| compound | case | theory | remark | C imaginary frequency, lowest of 3 modes, frozen-host approximation [cm⁻¹] | median of the three carbon vibration frequencies in the frozen-host approximation [cm⁻¹] | highest of the three C vibrational frequencies with host atoms fixed [cm⁻¹] |
|---|---|---|---|---|---|---|
| one carbon atom introduced into the amorphous Ru72B28 structure | in one cell, at the highest saddle of the easiest endless path, with nearby atoms Ru 1.87, Ru 1.91, Ru 1.96, Ru 2.22 Å away | r²SCAN | a learned potential made the glass | 85 | 498 | 848 |